* Al2Ga3InN6 (C222, no. 21), neutral H_i, vs. pure elements, 24 atoms/cell: SevenNet-0 (machine-learned potential) formation energy 1.45 eV
* Ag6MoCrS8 (Amm2, no. 38): DFT (PBEsol) formation energy -0.22 eV per atom